Simulation summary

At the r²SCAN + harmonic transition-state theory level, migration of the N interstitial in Hf (P6₃/mmc, No. 194) (along the slowest axis, only weakly anisotropic) (remark: this method missed its lab check on diffusivities) shows a log10 of the diffusivity in m²/s (100 °C) of -43.9, a log10 of the diffusivity in m²/s (400 °C) of -27.0, a log10 of the diffusivity in m²/s (800 °C) of -19.2, an activation energy of diffusion (Arrhenius slope at 400 °C) of 2.80 eV and a log10 of the diffusion prefactor D0 in m²/s (400 °C) of -6.1.

At the r²SCAN + harmonic transition-state theory level, migration of the H interstitial in V (Im-3m, No. 229) (over-barrier hopping only) (remark: this method missed its lab check on activation energies; run without spin, though r2SCAN would give the crystal moments; rough, as the barrier is comparable to kT) shows a log10 of the diffusivity in m²/s (100 °C) of -7.9, a log10 of the diffusivity in m²/s (400 °C) of -7.4, a log10 of the diffusivity in m²/s (800 °C) of -7.1, an activation energy of diffusion (Arrhenius slope at 400 °C) of 0.09 eV and a log10 of the diffusion prefactor D0 in m²/s (400 °C) of -6.7.

According to r²SCAN + harmonic transition-state theory, S migration by the interstitial mechanism in W (Im-3m) (remark: not checked against measurements; the barrier differs much at the rougher settings that chose the path; most of the impurity would be trapped at vacancies, so a measured diffusivity would be lower) has a log10 of the diffusivity in m²/s (100 °C) of -9.9, a log10 of the diffusivity in m²/s (400 °C) of -8.6, a log10 of the diffusivity in m²/s (800 °C) of -8.1, an activation energy of diffusion (Arrhenius slope at 400 °C) of 0.21 eV and a log10 of the diffusion prefactor D0 in m²/s (400 °C) of -7.1.

According to PBEsol + harmonic transition-state theory on rescaled r²SCAN geometries and vibrations, S migration by the interstitial mechanism in NiAl (Pm-3m) (remark: not checked against measurements; the small cell strains the saddle, raising its energy; most of the impurity would be trapped at vacancies, so a measured diffusivity would be lower) has a log10 of the diffusivity in m²/s (100 °C) of -13.0, a log10 of the diffusivity in m²/s (400 °C) of -10.5, a log10 of the diffusivity in m²/s (800 °C) of -9.3, an activation energy of diffusion (Arrhenius slope at 400 °C) of 0.42 eV and a log10 of the diffusion prefactor D0 in m²/s (400 °C) of -7.3.

According to PBEsol + harmonic transition-state theory on rescaled r²SCAN geometries and vibrations, migration of the Cl interstitial in N1 Ta1 (P-62m, No. 189) (at rest Cl takes a site of N and pushes that atom out, in the slowest direction, nearly isotropic) (remark: not checked against measurements; the small cell strains the interstitial, raising its energy; the small cell strains the saddle, raising its energy; one saddle of the network is mostly a move of host atoms, with an assumed prefactor; a lower path may have been missed; most of the impurity would be trapped at vacancies, so a measured diffusivity would be lower) has a log10 of the diffusivity in m²/s (100 °C) of -60.5, a log10 of the diffusivity in m²/s (400 °C) of -36.3, a log10 of the diffusivity in m²/s (800 °C) of -25.1, an activation energy of diffusion (Arrhenius slope at 400 °C) of 4.01 eV and a log10 of the diffusion prefactor D0 in m²/s (400 °C) of -6.3.

According to RPBE + harmonic transition-state theory on rescaled r²SCAN geometries and vibrations, migration of the Cl interstitial in Si2 Ti1 (Fddd, No. 70) (between jumps Cl replaces a lattice Si and forces it out, transport along [001], where it is fastest, lattice parameters a, b, c in increasing order) (remark: not checked against measurements; most of the impurity would be trapped at vacancies, so a measured diffusivity would be lower) has a log10 of the diffusivity in m²/s (100 °C) of -20.8, a log10 of the diffusivity in m²/s (400 °C) of -14.8, a log10 of the diffusivity in m²/s (800 °C) of -12.0, an activation energy of diffusion (Arrhenius slope at 400 °C) of 0.99 eV and a log10 of the diffusion prefactor D0 in m²/s (400 °C) of -7.3.

At the RPBE + harmonic transition-state theory on rescaled r²SCAN geometries and vibrations level, migration of the B interstitial in Pt (Fm-3m, No. 225) (remark: the same calculation in r2SCAN missed its lab check on diffusivities; run without spin, though r2SCAN would give the crystal moments) shows a log10 of the diffusivity in m²/s (100 °C) of -21.8, a log10 of the diffusivity in m²/s (400 °C) of -14.8, a log10 of the diffusivity in m²/s (800 °C) of -11.6, an activation energy of diffusion (Arrhenius slope at 400 °C) of 1.17 eV and a log10 of the diffusion prefactor D0 in m²/s (400 °C) of -6.1.

According to PBEsol + harmonic transition-state theory on rescaled r²SCAN geometries and vibrations, migration of the H interstitial in Si2 V1 (P6₂22, No. 180) (∥ [001] (fastest axis), w/o tunneling) (remark: not checked against measurements) has a log10 of the diffusivity in m²/s (100 °C) of -11.3, a log10 of the diffusivity in m²/s (400 °C) of -9.1, a log10 of the diffusivity in m²/s (800 °C) of -8.1, an activation energy of diffusion (Arrhenius slope at 400 °C) of 0.37 eV and a log10 of the diffusion prefactor D0 in m²/s (400 °C) of -6.3.

According to RPBE + harmonic transition-state theory on rescaled r²SCAN geometries and vibrations, an added oxygen atom in amorphous Ti₃₇Al₂₇C₃₆ (averaged over structural models, excluding tunneling) (remark: not checked against measurements; the glass itself settled at a site, which makes this unsure; a site's energy may be too low, if the glass itself settled; a most stable site has a host atom moved to another place, and a lower one may have been missed; for H in metallic glasses such barriers are mostly above the measured ones; a learned potential made the glass; may be off by several orders of magnitude) has a log10 of the diffusivity in m²/s (25 °C) of -31.3, a log10 of the diffusivity in m²/s (100 °C) of -26.4 and a log10 of the diffusivity in m²/s (400 °C) of -17.6.

According to r²SCAN+rVV10 + harmonic transition-state theory on rescaled r²SCAN geometries and vibrations, migration of the N interstitial in C1 Ta1 (Fm-3m, No. 225) (remark: not checked against measurements; most of the impurity would be trapped at vacancies, so a measured diffusivity would be lower) has a log10 of the diffusivity in m²/s (100 °C) of -20.8, a log10 of the diffusivity in m²/s (400 °C) of -14.5, a log10 of the diffusivity in m²/s (800 °C) of -11.5, an activation energy of diffusion (Arrhenius slope at 400 °C) of 1.06 eV and a log10 of the diffusion prefactor D0 in m²/s (400 °C) of -6.6.

According to r²SCAN+rVV10 + harmonic transition-state theory on rescaled r²SCAN geometries and vibrations, migration of the P interstitial in Al2 Cu1 (I4/mcm, No. 140) (in the direction of most rapid transport, [001]) (remark: not checked against measurements; most of the impurity would be trapped at vacancies, so a measured diffusivity would be lower) has a log10 of the diffusivity in m²/s (100 °C) of -12.8, a log10 of the diffusivity in m²/s (400 °C) of -10.1, a log10 of the diffusivity in m²/s (800 °C) of -8.8, an activation energy of diffusion (Arrhenius slope at 400 °C) of 0.44 eV and a log10 of the diffusion prefactor D0 in m²/s (400 °C) of -6.7.

According to RPBE + harmonic transition-state theory on rescaled r²SCAN geometries and vibrations, migration of the F interstitial in N1 Ta2 (P-31m, No. 162) (fast-diffusion direction, parallel to the (001) plane) (remark: not checked against measurements; most of the impurity would be trapped at vacancies, so a measured diffusivity would be lower; reaching this path from the most stable site may cost more) has a log10 of the diffusivity in m²/s (100 °C) of -16.9, a log10 of the diffusivity in m²/s (400 °C) of -12.3, a log10 of the diffusivity in m²/s (800 °C) of -10.1, an activation energy of diffusion (Arrhenius slope at 400 °C) of 0.78 eV and a log10 of the diffusion prefactor D0 in m²/s (400 °C) of -6.4.

At the PBEsol + harmonic transition-state theory on rescaled r²SCAN geometries and vibrations level, migration of the Cl interstitial in Ru (P6₃/mmc, No. 194) (along the slowest axis, only weakly anisotropic) (remark: not checked against measurements; the small cell strains the interstitial, raising its energy; the small cell strains the saddle, raising its energy; most of the impurity would be trapped at vacancies, so a measured diffusivity would be lower) shows a log10 of the diffusivity in m²/s (100 °C) of -18.9, a log10 of the diffusivity in m²/s (400 °C) of -13.3, a log10 of the diffusivity in m²/s (800 °C) of -10.7, an activation energy of diffusion (Arrhenius slope at 400 °C) of 0.93 eV and a log10 of the diffusion prefactor D0 in m²/s (400 °C) of -6.4.

According to r²SCAN + harmonic transition-state theory, Cl migration by the interstitial mechanism in PtAl2 (Fm-3m) (remark: not checked against measurements; a lower, broken-up form of the interstitial isn't counted; an unconverged hop may be higher; the barrier differs much at the rougher settings that chose the path; most of the impurity would be trapped at vacancies, so a measured diffusivity would be lower) has a log10 of the diffusivity in m²/s (100 °C) of -11.6, a log10 of the diffusivity in m²/s (400 °C) of -9.9, a log10 of the diffusivity in m²/s (800 °C) of -9.2, an activation energy of diffusion (Arrhenius slope at 400 °C) of 0.27 eV and a log10 of the diffusion prefactor D0 in m²/s (400 °C) of -7.9.

According to PBEsol + harmonic transition-state theory on rescaled r²SCAN geometries and vibrations, an added chlorine atom in amorphous Ti₃₇Al₂₇C₃₆ (averaged over structural models, excluding tunneling) (remark: not checked against measurements; a site's energy may be too low, if the glass itself settled; a most stable site has a host atom moved to another place, and a lower one may have been missed; mostly host atoms move at a saddle, so the prefactor is poor; for H in metallic glasses such barriers are mostly above the measured ones; a learned potential made the glass; may be off by several orders of magnitude) has a log10 of the diffusivity in m²/s (25 °C) of -47.3, a log10 of the diffusivity in m²/s (100 °C) of -39.2 and a log10 of the diffusivity in m²/s (400 °C) of -24.9.

According to r²SCAN + harmonic transition-state theory, migration of the O interstitial in C1 W1 (P-6m2, No. 187) (in the direction of most rapid transport, [001]) (remark: not checked against measurements; a lower path may have been missed; most of the impurity would be trapped at vacancies, so a measured diffusivity would be lower) has a log10 of the diffusivity in m²/s (100 °C) of -44.2, a log10 of the diffusivity in m²/s (400 °C) of -26.9, a log10 of the diffusivity in m²/s (800 °C) of -18.9, an activation energy of diffusion (Arrhenius slope at 400 °C) of 2.88 eV and a log10 of the diffusion prefactor D0 in m²/s (400 °C) of -5.3.

At the RPBE + harmonic transition-state theory on rescaled r²SCAN geometries and vibrations level, migration of the S interstitial in Pd (Fm-3m, No. 225) (remark: not checked against measurements; run without spin, though r2SCAN would give the crystal moments; most of the impurity would be trapped at vacancies, so a measured diffusivity would be lower) shows a log10 of the diffusivity in m²/s (100 °C) of -20.0, a log10 of the diffusivity in m²/s (400 °C) of -13.8, a log10 of the diffusivity in m²/s (800 °C) of -11.0, an activation energy of diffusion (Arrhenius slope at 400 °C) of 1.03 eV and a log10 of the diffusion prefactor D0 in m²/s (400 °C) of -6.1.

At the RPBE + harmonic transition-state theory on rescaled r²SCAN geometries and vibrations level, migration of the Ar interstitial in Cu (Fm-3m, No. 225) (in its equilibrium configuration Ar kicks out a host Cu atom and occupies its site) (remark: not checked against measurements; the small cell strains the interstitial, raising its energy; the small cell strains the saddle, raising its energy; most of the impurity would be trapped at vacancies, so a measured diffusivity would be lower; reaching this path from the most stable site may cost more) shows a log10 of the diffusivity in m²/s (100 °C) of -14.6, a log10 of the diffusivity in m²/s (400 °C) of -11.4, a log10 of the diffusivity in m²/s (800 °C) of -9.9, an activation energy of diffusion (Arrhenius slope at 400 °C) of 0.53 eV and a log10 of the diffusion prefactor D0 in m²/s (400 °C) of -7.4.

At the PBEsol + harmonic transition-state theory on rescaled r²SCAN geometries and vibrations level, an extra C atom in amorphous Ta2N (mean over cells, no tunneling) (remark: not checked against measurements; an unconverged hop may be higher; for H in metallic glasses such barriers are mostly above the measured ones; a learned potential made the glass; may be off by several orders of magnitude) shows a log10 of the diffusivity in m²/s (25 °C) of -50.1, a log10 of the diffusivity in m²/s (100 °C) of -41.4 and a log10 of the diffusivity in m²/s (400 °C) of -25.8.

At the r²SCAN + harmonic transition-state theory level, N migration by the interstitial mechanism in RhSi (Pnma) (in the slowest direction, along [100]) (remark: not checked against measurements) shows a log10 of the diffusivity in m²/s (100 °C) of -29.1, a log10 of the diffusivity in m²/s (400 °C) of -18.9, a log10 of the diffusivity in m²/s (800 °C) of -14.1, an activation energy of diffusion (Arrhenius slope at 400 °C) of 1.70 eV and a log10 of the diffusion prefactor D0 in m²/s (400 °C) of -6.1.

At the RPBE + harmonic transition-state theory on rescaled r²SCAN geometries and vibrations level, an added nitrogen atom in amorphous Ta₄N₅ (averaged over structural models, excluding tunneling) (remark: not checked against measurements; the glass itself settled at a site, which makes this unsure; a most stable site has a host atom moved to another place, and a lower one may have been missed; an unconverged hop may be higher; exchange with the host's own atoms wasn't searched, and may be easier; for H in metallic glasses such barriers are mostly above the measured ones; a learned potential made the glass; may be off by several orders of magnitude) shows a log10 of the diffusivity in m²/s (25 °C) of -64.8, a log10 of the diffusivity in m²/s (100 °C) of -53.1 and a log10 of the diffusivity in m²/s (400 °C) of -32.3.

At the PBEsol + harmonic transition-state theory on rescaled r²SCAN geometries and vibrations level, migration of the H interstitial in Al1 N2 Ti1 (I4₁/amd, No. 141) (tunnelling ignored, direction of most rapid transport, along the (001) planes) (remark: not checked against measurements; most of the impurity would be trapped at vacancies, so a measured diffusivity would be lower) shows a log10 of the diffusivity in m²/s (100 °C) of -9.2, a log10 of the diffusivity in m²/s (400 °C) of -8.1, a log10 of the diffusivity in m²/s (800 °C) of -7.6, an activation energy of diffusion (Arrhenius slope at 400 °C) of 0.19 eV and a log10 of the diffusion prefactor D0 in m²/s (400 °C) of -6.7.

At the r²SCAN+rVV10 + harmonic transition-state theory on rescaled r²SCAN geometries and vibrations level, migration of the N interstitial in Ni1 Si1 (Pnma, No. 62) (along [010], the slowest diffusion direction) (remark: not checked against measurements; one hop wasn't confirmed by a DFT saddle, so a barrier may be higher; reaching this path from the most stable site may cost more) shows a log10 of the diffusivity in m²/s (100 °C) of -21.4, a log10 of the diffusivity in m²/s (400 °C) of -14.7, a log10 of the diffusivity in m²/s (800 °C) of -11.5, an activation energy of diffusion (Arrhenius slope at 400 °C) of 1.13 eV and a log10 of the diffusion prefactor D0 in m²/s (400 °C) of -6.2.

According to r²SCAN+rVV10 + harmonic transition-state theory on rescaled r²SCAN geometries and vibrations, migration of the H interstitial in Mo3 Si1 (Pm-3n, No. 223) (over-barrier hopping only) (remark: not checked against measurements) has a log10 of the diffusivity in m²/s (100 °C) of -10.2, a log10 of the diffusivity in m²/s (400 °C) of -8.6, a log10 of the diffusivity in m²/s (800 °C) of -7.9, an activation energy of diffusion (Arrhenius slope at 400 °C) of 0.26 eV and a log10 of the diffusion prefactor D0 in m²/s (400 °C) of -6.7.

According to r²SCAN + harmonic transition-state theory, migration of the S interstitial in Al1 Ti1 (P4/mmm, No. 123) (slowest axis, ∥ (001) plane) (remark: not checked against measurements; run without spin, though r2SCAN would give the crystal moments; most of the impurity would be trapped at vacancies, so a measured diffusivity would be lower) has a log10 of the diffusivity in m²/s (100 °C) of -32.5, a log10 of the diffusivity in m²/s (400 °C) of -20.4, a log10 of the diffusivity in m²/s (800 °C) of -14.9, an activation energy of diffusion (Arrhenius slope at 400 °C) of 2.00 eV and a log10 of the diffusion prefactor D0 in m²/s (400 °C) of -5.4.

According to RPBE + harmonic transition-state theory on rescaled r²SCAN geometries and vibrations, an added carbon atom in amorphous TiSi (averaged over structural models, excluding tunneling) (remark: not checked against measurements; for H in metallic glasses such barriers are mostly above the measured ones; a learned potential made the glass; may be off by several orders of magnitude) has a log10 of the diffusivity in m²/s (25 °C) of -41.2, a log10 of the diffusivity in m²/s (100 °C) of -34.2 and a log10 of the diffusivity in m²/s (400 °C) of -21.9.

At the r²SCAN+rVV10 + harmonic transition-state theory on rescaled r²SCAN geometries and vibrations level, migration of the O interstitial in Al1 Ni3 (Pm-3m, No. 221) (remark: not checked against measurements; run without spin, though r2SCAN would give the crystal moments) shows a log10 of the diffusivity in m²/s (100 °C) of -18.6, a log10 of the diffusivity in m²/s (400 °C) of -13.2, a log10 of the diffusivity in m²/s (800 °C) of -10.6, an activation energy of diffusion (Arrhenius slope at 400 °C) of 0.90 eV and a log10 of the diffusion prefactor D0 in m²/s (400 °C) of -6.4.

At the RPBE + harmonic transition-state theory on rescaled r²SCAN geometries and vibrations level, migration of the N interstitial in Si1 Ti1 (Pnma, No. 62) (along [001], the slowest diffusion direction) (remark: not checked against measurements) shows a log10 of the diffusivity in m²/s (100 °C) of -25.4, a log10 of the diffusivity in m²/s (400 °C) of -16.9, a log10 of the diffusivity in m²/s (800 °C) of -13.0, an activation energy of diffusion (Arrhenius slope at 400 °C) of 1.40 eV and a log10 of the diffusion prefactor D0 in m²/s (400 °C) of -6.4.

At the r²SCAN+rVV10 + harmonic transition-state theory on rescaled r²SCAN geometries and vibrations level, migration of the F interstitial in Al (Fm-3m, No. 225) (remark: not checked against measurements; most of the impurity would be trapped at vacancies, so a measured diffusivity would be lower) shows a log10 of the diffusivity in m²/s (100 °C) of -14.8, a log10 of the diffusivity in m²/s (400 °C) of -11.3, a log10 of the diffusivity in m²/s (800 °C) of -9.6, an activation energy of diffusion (Arrhenius slope at 400 °C) of 0.60 eV and a log10 of the diffusion prefactor D0 in m²/s (400 °C) of -6.8.

According to r²SCAN + harmonic transition-state theory, Cl migration by the interstitial mechanism in TiAl3 (I4/mmm) (in the slowest direction, along [001]) (remark: not checked against measurements; most of the impurity would be trapped at vacancies, so a measured diffusivity would be lower) has a log10 of the diffusivity in m²/s (100 °C) of -13.3, a log10 of the diffusivity in m²/s (400 °C) of -10.0, a log10 of the diffusivity in m²/s (800 °C) of -8.5, an activation energy of diffusion (Arrhenius slope at 400 °C) of 0.54 eV and a log10 of the diffusion prefactor D0 in m²/s (400 °C) of -5.9.

According to r²SCAN+rVV10 + harmonic transition-state theory on rescaled r²SCAN geometries and vibrations, migration of the O interstitial in N1 Ti2 (P4₂/mnm, No. 136) (in the direction of most rapid transport, [001]) (remark: not checked against measurements; one saddle of the network is mostly a move of host atoms, with an assumed prefactor) has a log10 of the diffusivity in m²/s (100 °C) of -13.9, a log10 of the diffusivity in m²/s (400 °C) of -10.7, a log10 of the diffusivity in m²/s (800 °C) of -9.3, an activation energy of diffusion (Arrhenius slope at 400 °C) of 0.52 eV and a log10 of the diffusion prefactor D0 in m²/s (400 °C) of -6.8.

At the RPBE + harmonic transition-state theory on rescaled r²SCAN geometries and vibrations level, an added hydrogen atom in amorphous Ta₂N (averaged over structural models, excluding tunneling) (remark: not checked against measurements; for H in metallic glasses such barriers are mostly above the measured ones; a learned potential made the glass; may be off by several orders of magnitude) shows a log10 of the diffusivity in m²/s (25 °C) of -20.2, a log10 of the diffusivity in m²/s (100 °C) of -17.5 and a log10 of the diffusivity in m²/s (400 °C) of -12.5.